Simulation summary

With PET-OMAD-S (machine-learned potential), we obtain for Ba2SbAs3P2 in P1 a modulus of rigidity (Hill average) of 21.32 GPa, a Young's modulus (Voigt–Reuss–Hill average) of 53.96 GPa, a maximum zone-centre vibrational frequency of the computational cell of 413.7 cm^-1, a ΔH_mix relative to BaAs₂P (C2/m) and BaSb₂P (C2/m) of 10.25 meV atom⁻¹, a polycrystalline Poisson's ratio ν (Hill average) of 0.265 and a longitudinal sound velocity vl (polycrystalline) of 3.588 km s⁻¹.
With PBEsol, we obtain for the (101̄1) face of RuRh₄ intermetallic in R3̄m (d_slab = 6.9 Å) an electronic density of states near the Fermi level (within about 0.2 eV) of 1.451 states/eV per atom.
With PBEsol, we obtain for yttrium copper silver selenide (Y₂CuAgSe₄) in Pm a K0 of 57 GPa.
With MS-B86bl, we obtain for Ti₃Pd₄In₂ intermetallic in P3̄m1 a magnetic moment of 0.20 μB/atom.
With HISS, we obtain for the (001) face of BaY₃Ru intermetallic in Pmma (d_slab = 13.3 Å) a workfunction of 2.72 eV.
Calculations on the (110) face of WRh₃Al₂ intermetallic in P4/mmm (d_slab = 12.1 Å) with vdW-DF-cx yield a workfunction of 4.61 eV.
With HSE06, we obtain for BaFeP in P4/nmm (remark: doubtful: it includes the strain energy of another functional's geometry) a heat of formation of -0.35 eV/atom.
With TASK, we obtain for Sn substituting for Sb in Al5As3Sb2 in Cm (1 in 6) (remark: doubtful: the moment doesn't fit the electron count, so bands are partly filled on this k-mesh) a total magnetization of the cell of 0.645 μB and a largest local spin magnetic moment μ_spin of 0.155 μB.
Calculations on the (110) face of calcium zinc germanide (Ca₂Zn₃Ge) in Pmc2₁ (d_slab = 7.6 Å) with LDA yield a workfunction of 3.69 eV.
Calculations on neutral V_Hf (13-fold site) in Hf₆RuAl₂ intermetallic in P6̄2m (calculated in a cell of 27 atoms) with TPSS yield an electronic density of states near the Fermi level (within about 0.4 eV) of 0.969 states/eV per atom.
With r²SCAN, we obtain for indium gallium aluminum arsenide (InGa₃Al₄As₈) in Cm a cell length a of 7.011 Å, a b-axis length of 4.048 Å and a c-axis length of 26.58 Å.
With PBEsol, we obtain for Ga_Zn in Ba₃Sr₃AgZn₂ intermetallic in P31m (site fraction 1/6) an electronic density of states near the Fermi level (within about 0.4 eV) of 1.163 states/eV per atom.
With BEEF-vdW, we obtain for neutral V_Ni (site 1 of 2) in CoNi₂Cu intermetallic in I4̄m2 (36-atom supercell, elemental reference states) (remark: doubtful: it includes the strain energy of another functional's geometry) a formation energy E_f of 1.16 eV.
Calculations on CdSSe₅Zn₅ in P3m1 with HSEsol yield a calculated maximum gap around the Fermi energy of 2.197 eV and a calculated electronic gap between occupied and empty levels of 2.197 eV.
Calculations on the (010) AsGa₃NP surface in Imm2 (d_slab = 7.4 Å) with mBEEF yield an ionization potential (IP) of 4.95 eV.
With LDA, we obtain for the (010) Hg₄MgSeTe₄ surface in Imm2 (d_slab = 9.1 Å) an EA of 4.51 eV.